{"formula": "Al1 Cu1 Pt2", "sg": "P4/mmm", "xc": "r²SCAN", "shear modulus [GPa]": 92.1, "E-modulus [GPa]": 242, "transverse contraction ratio": 0.31, "ρ [g cm⁻³]": 14.5, "bulk modulus −V(∂P/∂V) [GPa]": 218, "universal anisotropic index": 0.52}
{"formula": "Zr4InN", "sg": "P2/m", "xc": "r²SCAN", "shear modulus [GPa]": 54.6, "E-modulus [GPa]": 142, "transverse contraction ratio": 0.30, "ρ [g cm⁻³]": 6.98, "bulk modulus −V(∂P/∂V) [GPa]": 121, "universal anisotropic index": 0.87}
{"formula": "K1 O3 Pt1 Sr1", "sg": "C2/m", "xc": "r²SCAN", "free-carrier plasma frequency [eV]": 1.76, "vF,rms [×10⁵ m/s]": 2.33, "electrical resistivity times electron MFP [×10⁻¹⁶ Ω m²]": 55.5, "ħω_p,min [eV]": 0.05, "ωp,max [eV]": 3.04, "resistivity–mean free path product along the best axis [×10⁻¹⁶ Ω m²]": 19.5}
{"formula": "C18H32MnN2O8P2", "sg": "P-1", "xc": "r2SCAN+rVV10", "second-order elastic constant C44 [GPa]": 4.2, "second-order elastic constant C55 [GPa]": 18.5, "second-order elastic constant C66 [GPa]": 10.9, "second-order elastic constant C14 [GPa]": 1.0, "second-order elastic constant C15 [GPa]": -8.3, "second-order elastic constant C16 [GPa]": -1.2}
{"formula": "ZrTe3", "sg": "Cmcm", "xc": "r2SCAN+rVV10", "400–700 nm absorption cross section per volume of a sphere in water in the small-particle limit [μm²/μm³]": 11, "700–1350 nm absorption cross section per volume of a sphere in water in the small-particle limit [μm²/μm³]": 4.6}
{"formula": "KNaMgH4", "sg": "Cmcm", "xc": "r²SCAN", "conduction-band effective mass [m_e]": 0.58}
{"formula": "C9H10ClNO", "sg": "P-1", "xc": "r2SCAN+rVV10", "shear modulus [GPa]": 4.6, "E-modulus [GPa]": 12.2, "transverse contraction ratio": 0.32, "ρ [g cm⁻³]": 1.48, "bulk modulus −V(∂P/∂V) [GPa]": 10.9, "universal anisotropic index": 8.7}
{"formula": "Ca3 N8 Sc1 Ta3", "sg": "R-3m", "xc": "r²SCAN", "valence-band hole effective mass within the ab plane [m_e]": 0.38, "m*h,∥c [m_e]": 3.3}
{"formula": "La1 Na1 Se4", "sg": "P4/nbm", "xc": "r2SCAN+rVV10", "energy above the convex hull [meV/atom]": 14, "cohesive energy Ec [eV/atom]": 4.04, "ρ [g cm⁻³]": 5.16}
{"formula": "Ba3 P4 W1", "sg": "Pbca", "xc": "r2SCAN+rVV10", "formation energy from the elements [eV/atom]": -1.04}
{"formula": "Ca5 Mg3", "sg": "I4/mcm", "xc": "r²SCAN", "worst-axis ρ0λ [×10⁻¹⁶ Ω m²]": 17.3}
{"formula": "La6 Mn1 Sb2", "sg": "P-62m", "xc": "r2SCAN+rVV10", "5d-projected local density of states at the Fermi level per eV per lanthanum atom": 0.67, "4f-projected local density of states at the Fermi level per eV per lanthanum atom": 0.066, "3d-projected local density of states at the Fermi level per eV per manganese atom": 0.27, "5s-projected local density of states at the Fermi level per eV per antimony atom": 0.006, "5p-projected local density of states at the Fermi level per eV per antimony atom": 0.11}